Computed values

Calculations on V/N co-substituted rutile TiO2 (2 Ti-site V and 2 O-site N per 8 f.u.) (most stable configuration found, fully relaxed cell, P1 symmetry, parent rutile axes a ≤ b, monodomain response at 0 K and fixed strain) with LDA (remark: the same calculation in r2SCAN+rVV10 missed its lab check; the cell is polar, so this may be a frozen ferroelectric's response; undoped rutile TiO2 comes out much too soft) yield an avg. static dielectric constant κ of 79.5, a static relative permittivity along the a axis of 75.4, a total (electronic + ionic) dielectric constant along b of 70.0 and a static dielectric constant along c of 92.9.
With r²SCAN, we obtain for monoclinic (P21/c) ZrO2 with Gd on 6.25% of the cation sites and compensating vacancies on 1.56% of the O sites (clamped to the polar phase's (111) plane at +3% biaxial strain, in its own lowest orientation, one quasi-random Zr30Gd2O63 cell) (remark: not checked against measurements) an average clamped static dielectric constant of 21.5, an out-of-plane static permittivity at fixed strain, long axis about 55° and twofold axis about 55° from the film normal, with the normal inside the obtuse monoclinic angle of 21.5, an average high-frequency dielectric constant ε∞ of 4.89, an ε_min^S (static, smallest principal value) of 17.9, an intermediate principal clamped static permittivity ε^S of 22.5 and an ε_max^S (static, largest principal value) of 24.2.
With HSE06, we obtain for tetragonal ZrO2 (P42/nmc) with cation sites 6.25% occupied by Mo and 3.12% vacant as charge compensation (relaxed lattice parameters and positions (zero stress), one Zr29Mo2O64 SQS, no configurational averaging) (remark: the same calculation in r2SCAN+rVV10 missed its lab check; the tetragonal cell is distorted, and is tetragonal only on average) an average clamped static dielectric constant of 37.9, an ε_min^S (static, smallest principal value) of 21.8, an intermediate principal clamped static permittivity ε^S of 43.5 and an ε_max^S (static, largest principal value) of 48.3.
With PBEsol, we obtain for rutile TiO2 with 1 La_Ti and 1 H_i per 16-f.u. cell (most stable configuration found, fully relaxed cell, P1 symmetry, parent rutile axes a ≤ b, monodomain response at 0 K and fixed strain) (remark: the same calculation in r2SCAN+rVV10 missed its lab check; the rutile cell is partly reconstructed; the rutile cell can't hold a distortion that may lower it; the cell is polar, so this may be a frozen ferroelectric's response; undoped rutile TiO2 comes out much too soft) an avg. static dielectric constant κ of 217, a static relative permittivity along the a axis of 131, a total (electronic + ionic) dielectric constant along b of 189 and a static dielectric constant along c of 333.